First-principles data

EAM (force field) run on C16 Zr2Ni [#140], +1.6% (001) biaxial strain finished: elastic strain energy = 3.987 meV atom⁻¹, avg. in-plane stress (+ = tension) = 2.221 GPa